Calculated properties

a mean-field microkinetic model on rev-vdW-DF2 (worse than guessing on published processes) run on thermal ALD of Rh on Rh(211) using CpRh(butadiene) followed by O3, doses: 10 Pa for 2 s then 100 Pa for 10 s, with 5 s purges (remark: this model missed its lab check; every site acts as a step edge in the model; the precursor already loosens a ligand as it lands; the model has no sink for the precursor's carbon, so any that stays limits growth; crowding rests on a rough rule; saturation is unsure, as dense layers rebuild the surface; the precursor may go on decomposing, so the real window may end far lower; the film may be impure) finished: minimum ALD-window substrate temperature (50–400 °C scanned) = 275 °C